compound; space group; system; theory; remark; result; observed
α-As2Te3; C2/m, No. 12; +2% axial strain in the [001] direction; HSE06+D3(BJ); -; calculated band-gap energy 0.79 eV; unstrained As2Te3 (C2/m): band gap = 1.0 eV (298 K)
D019 Fe3Ge; P63/mmc; spins 90° spiral; DFT (LDA); -; magnetic moment per atom 0.00 μB per atom; Fe3Ge (hexagonal, P63/mmc): saturation moment per atom = 1.5 μB
MgRuNi2C; P4/mmm; -; MACE-MPA-0 (machine-learned potential); -; "C44 56.61 GPa; ν_VRH 0.322; aggregate compressional wave velocity VP 6.096 km/s; transverse sound velocity vt of the polycrystalline aggregate 3.121 km/s; ΘD (elastic) 457.7 K"; -
rhombohedral Ta2NbMo3; R-3m, No. 166; same cell size and shape as Hf2NbMo3; DFT-HSE06; -; calculated band-gap energy 0.00 eV; -
orthorhombic KAlO2; -; (001)-plane biaxial strain: +1.6%; DFT-HSE06; -; calculated smallest direct gap 5.714 eV; -
hexagonal Mg2NiAl; P63/mmc, No. 194; -1.5% axial strain in the [1-100] direction; DFT-r2SCAN; -; "DOS within ~0.2 eV of EF 0.311 states/eV per atom; energy relative to the unstrained structure 1.360 meV/atom; σ (uniaxial, tension positive) -1.812 GPa"; -
tetragonal LaTeSe2O; P4/nmm, No. 129; (001)-plane biaxial strain: +2.25%; MACE-MPA-0 (machine-learned potential); -; "energy relative to the unstrained structure 10.30 meV/atom; mean biaxial stress (tension positive) 2.971 GPa"; -
C7H4BrNS; P21; -; rVV10; without LO-TO splitting; highest optical phonon frequency at Γ 3169 cm⁻¹; -
L12 TiPt3; Pm-3m, No. 221; -1% axial strain in the [110] direction; PET-OMAD-S (machine-learned potential); -; "energy relative to the unstrained structure 1.501 meV/atom; σ (uniaxial, tension positive) -3.339 GPa"; -
monoclinic MgZnO2; C2/m, No. 12; 16 GPa; PET-MAD-S 1.6+D3(BJ) (machine-learned potential); -; volume per atom 8.7 Å³/atom; -
monoclinic Ba2CaTaO6; C2/m, No. 12; -; BLYP; -; DOS within ~0.2 eV of EF 0.947 states/eV per atom; -
monoclinic Sr5BiPO2; Cm, No. 8; -; HSEsol; -; "calculated smallest direct gap 1.642 eV; median optical transition energy 4.110 eV"; -
tetragonal Cs2MoF5; P4/mmm, No. 123; -; DFT-PBEsol; -; magnetic moment per atom 0.00 μB per atom; -
monoclinic CCl3F3Si; C2/m, No. 12; -; rVV10; -; me* 1.98 m0; -
cubic NaAg2AlF6; Fm-3m, No. 225; -; DFT-HSE06; -; "a 8.000 Å; mass per unit volume 4.925 g/cm³; average nearest-neighbor distance ⟨dNN⟩ 2.050 Å"; -
tetragonal CaAg2Si2; I4/mmm, No. 139; (100)-plane biaxial strain: +2.4%; DFT-HSE06; -; calculated band-gap energy 0.00 eV; -
monoclinic Cu2HgSiSeTe3; Cm, No. 8; Cm-ordered, unlike-pair fraction 50%; DFT-HSE06; doubtful: it includes the strain energy of another functional's geometry; ΔE relative to the Cm ordered structure (67% unlike pairs) 97.09 meV/atom; -
triclinic LiB3S5; P1, No. 1; -; BLYP+D3(BJ); doubtful: it includes the strain energy of another functional's geometry; ΔEf -0.81 eV/atom; -
rhombohedral Ta3Nb4Co6; R-3m, No. 166; (0001)-plane biaxial strain: -0.75%; DFT-r2SCAN; -; strain along the (0001) plane normal 0.618 %; -
trigonal Fe3Pt2; P-3m1, No. 164; -; DFT-r2SCAN; -; magnetic moment per atom 2.12 μB per atom; -
monoclinic Ta2CoNiSi4; Pm, No. 6; -; r2SCAN+rVV10; -; DOS within ~0.2 eV of EF 0.384 states/eV per atom; -
Cr3Ir4; I4/mmm; -; PET-OMat-S (machine-learned potential); without LO-TO splitting; highest optical phonon frequency at Γ 292 cm⁻¹; -
rhombohedral Sb4S3; R-3m, No. 166; biaxially strained by +2% in the (0001) plane, cell otherwise fixed; DFT-HSE06; -; calculated band-gap energy 0.00 eV; -
Eu2HgSeTe2; I4/mmm; -; DFT-HSE06; doubtful: it relaxed to a cell whose proportions differ from the given one's by over 8%; max. atomic spin moment ms 6.927 μB; -